Simulation summary

Formula, Symmetry, Case, Theory, Total spin population on the Cu atoms [electrons], Total spin population on the Hf atoms [electrons], Total spin population on the O atoms [electrons], Total spin population on the Si atoms [electrons]
monoclinic HfO2, P21/c, "Si on Hf's site next to interstitial Cu, charge +2, spin 1/2, about C1 symmetry", r2SCAN on HSE06 geometries, 0.60, -0.01, 0.41, 0.00